First-principles data

cubic Cs2I6Th (Fm-3m, #225) by DFT-HSE06 -> theoretical least direct gap 3.83 eV, theoretical band gap with spin-orbit coupling 3.56 eV, theoretical least direct gap with spin-orbit coupling 3.56 eV